r2SCAN+rVV10 predicts that Ge(100)-(2×1), with one Cl on each dimer atom, after adsorbing 1.6 O per nm² (1.28 nm² cell) (remark: a rebuilt layer, which a real surface needn't reach) has a mean Bader charge before modification of surface Ge bonded to 1 O of the added atoms of 0.52 e, a mean net atomic charge (Bader) after modification, surface Ge with 1 added O neighbors of 1.15 e, a d_bb(Ge–Ge), mean over intact back bonds, before modification, surface Ge bonded to 1 added O of 2.448 Å and an avg. Ge-Ge back bond length, modified surface, intact bonds, surface Ge with 1 added O of 2.435 Å.

r2SCAN on HSE06 geometries gives the tin-nitrogen pair (Sn_C–N_C) in diamond (carbon) (charge 0, spin 1/2, about Cs symmetry, nucleus: C with 4 C at 1.53 to 1.55 Å, 2.34 Å from the atom with the most spin, mean of 2 alike) (remark: in a test radical the isotropic part was over 25% off the all-electron value) an isotropic HFCC for ¹³C of 43.9 MHz and a ¹³C anisotropic hyperfine parameter b (A∥ = a + 2b) of 3.75 MHz.

HISS predicts that substitutional lead on the zinc site (Pb_Zn) in zinc-blende ZnS in No. 216 (spin magnetic moments of 1 and 0 μB in charge states +1 and 0, respectively) (remark: this method missed its lab check) has a (+/0) level relative to the valence band maximum of 1.40 eV and a (+/0) level's depth below the conduction band minimum of 2.52 eV.

r2SCAN+rVV10 gives Hf0.75Zr0.25O2 (polar orthorhombic Pca2₁) doped with Sr on 3.12% of the cation sublattice and charge-balanced by vacancies on 1.56% of O sites (zero external stress, single Hf23Zr8SrO63 SQS cell, concerted ferroelectric switching via tetragonal geometry) an average anion displacement during polarization switching, measured against the cations of 0.534 Å and an average effective charge carried by an anion during switching of -1.96 e.

RPBE//r2SCAN+rVV10 gives the ligand transfer Cl* + Zn(CH3)2 → CH3* + ZnCl(CH3), which hands CH3 to a top Hf atom (originally bonded to 4 O and 3 Cl) on chlorinated m-HfO2(-111) with 9.2 Cl/nm² (surface area of 1.31 nm² per cell) (remark: not checked against measurements; includes the strain of a crowded layer) an adsorption energy of the unreacted molecule (negative = exothermic) of 0.22 eV and a ΔE_rxn (separated reactants → separated products, lowest-energy surface configuration found) of 0.46 eV.

RPBE//rev-vdW-DF2 gives Mo(C6H6)2* → Mo(C6H6)* + C6H6* on CO-precovered Mo(321) (6.6 CO/nm²) (in-plane cell area 1.67 nm²) (remark: a bond is so stretched that an adsorbate may be little more than its pieces; the saddle has no imaginary mode on a rigid slab; a lower path may have been missed; the reactant is unbound in this method, so this means little) a reaction barrier measured from the adsorbed reactant of 0.79 eV.

RPBE at r2SCAN's lattice gives substitutional aluminum on the gallium site (Al_Ga) in GaN (gallium nitride) (charge 0, C3v symmetry, local vibrational mode: the 2nd highest of 2, in a phonon gap) (remark: its lab check passed, but had no case like this) a harm. freq. of 381 cm^-1.

HSE06 on r2SCAN geometries predicts that an O atom (neighbours Zn at 1.98 Å (which has 5 O), Zn at 2.02 Å (4 O), Zn at 2.06 Å (4 O), In at 2.08 Å (3 O); 4.28 Å from the defect) at an O vacancy holding one H (charge 0; as H on metal; the missing O was bonded to 1 In and 2 Zn; nearest metals Zn at 1.6 Å, In at 2.1 Å, In at 2.5 Å, Ga at 3.0 Å and Zn at 3.0 Å) in a-InGaZnO (In:Ga:Zn = 1:1:4) (remark: a learned potential made the glass; this form is never the stable one in HSE06) has a s-channel spin population in the atom's projector augmented-wave sphere of 0.006 electrons and a p-orbital spin population in the atom's PAW sphere of 0.065 electrons.